Simulation summary

According to HSE06, AsCuNb6P (space group P-6, hexagonal) has a computed bandgap of 0.00 eV. According to r²SCAN, As substituting for Si in Ti2VSi2 (space group P4/mbm) (1 in 12) has an electronic DOS in a window of about ±0.4 eV centered on the Fermi energy of 0.538 states/eV per atom. According to LDA, the (11-20) surface of sodium iridium sulfide NaIrS2 (space group P-3m1, trigonal) (film 9.1 angstroms in thickness) has an E_vac − E_CBM of 4.56 eV. At the HSE06 level, the (010) surface of Ca3Zn4 (space group Immm) (8.8 Å film) shows a computed bandgap of 0.00 eV. At the PBEsol+DMFT level, ScRu2CP (space group Cmcm) shows a maximum dynamically screened moment of a d shell in the paramagnetic state of 0.062 Bohr magnetons, an instantaneous d-shell moment (maximum over sites) of 1.481 Bohr magnetons and a mass enhancement factor of 1.081. According to r²SCAN, the (110) surface of Hf2ZnIn (space group P4/mmm) (10.7 Å film) has a work function φ of 4.05 eV. At the PET-OMat-S (machine-learned potential) level, the yttrium iridium germanide YIr4Ge6 (space group I-42m, tetragonal) shows a second-order elastic constant C44 of 61.06 GPa, a Poisson's ratio from the Hill-averaged bulk and shear moduli of 0.314, a longitudinal sound speed in the polycrystalline material of 4.620 km s⁻¹, an isotropic aggregate VS of 2.405 km s⁻¹ and a Debye temperature from elastic constants of 304.4 K. According to HSE06, the (101) surface of Y2Sc4Sn3O2 (space group I4/mmm) (8.5 Å film) has an IP of 2.92 eV. According to HSE06, La3Mn2Sb3O14 (space group R-3m) has a computed bandgap of 2.26 eV. At the SevenNet-0 (machine-learned potential) level, a neutral O interstitial in Cd3HgSe2Te2 (space group Amm2, orthorhombic) (pure-element reservoirs, 32-atom supercell) shows a formation energy E_f of -0.33 eV. According to GAM, a neutral O interstitial in CaLa2NSb (space group P4/mmm, tetragonal) (30-atom supercell) has an electronic DOS in a window of about ±0.4 eV centered on the Fermi energy of 0.928 states/eV per atom. At the HSE06 level, the (100) surface of YRh2Ga2 (space group P4/nmm) (4.2 Å film) (remark: doubtful) shows an electronic DOS in a window of about ±0.2 eV centered on the Fermi energy of 0.528 states/eV per atom.